First-principles data

| Crystal | System | Functional | Remark | Log10 of the rate of crossing the barrier in s⁻¹ (from the gas at 1 Torr, per free site, 25 °C) | Log10 of the rate of crossing the barrier in s⁻¹ (from the gas at 1 Torr, per free site, 250 °C) | Log10 of the rate of crossing the barrier in s⁻¹ (from the gas at 1 Torr, per free site, 600 °C) |
|---|---|---|---|---|---|---|
| a-SiO2 surface with OH coverage of 4.1 nm⁻² | etch step (*O)2SiF2 + H2(g) → (*O)SiHF2 + *OH (H2 breaking the Si-O back bond; once the site has reacted with 1 HF), reacting Si: initial d(Si-F) = 1.57, 1.58 Å, d(Si-O) = 1.60, 1.61 Å, 1.61 Å bond broken, 1.45 nm² supercell | transition-state theory on HSE06-D3(BJ)//r2SCAN+rVV10 | r2SCAN+rVV10 missed its lab check on barriers; one patch of a glass that a learned potential made; one site of one small amorphous model; the surface is metastable, as it has a lower form | -35.7 | -18.7 | -9.6 |